r2SCAN+rVV10 predicts that (001)-oriented polar orthorhombic Hf₀.₅Zr₀.₅O₂ (space group Pca2_1) between short-circuited oxygen-terminated RuO₂(100) electrodes (8 cation planes thick, ordered alloy, rutile RuO2 strained to fit the film, abrupt single-domain model, polarization counted from cubic fluorite, with 1/2 O added and 1/2 H added for each outermost cation at its top interface, polarized away from the top interface, at the interface that the polarization points away from) (remark: not checked against measurements; the film became distorted at an interface; the film reconstructed here) has an areal density of contacts from the film's O to the electrode's O of 2.5 per nm², a shortest length of contacts from the film's O to the electrode's O of 1.42 Å, a mean length of contacts from the film's O to the electrode's O of 1.43 Å, an areal density of contacts from the film's O to the electrode's Ru of 7.6 per nm², a shortest length of contacts from the film's O to the electrode's Ru of 1.83 Å and a mean length of contacts from the film's O to the electrode's Ru of 1.99 Å.